With LAK on r2SCAN geometries, we obtain for a Ga atom (bonded to 4 O at 1.83 to 1.87 Å) in underdense amorphous InGaZnO4 of density 4.75 g/cm³ (pristine, quenched model 7) (remark: such values missed their lab check; a learned potential made the glass) a ⁷¹Ga quadrupole coupling constant (C_Q) of 12.4 MHz.